DFT results

| formula | space group | method | computed direct band gap [eV] |
|---|---|---|---|
| In2GaN3 | P-3m1, No. 164 | HSE | 1.673 |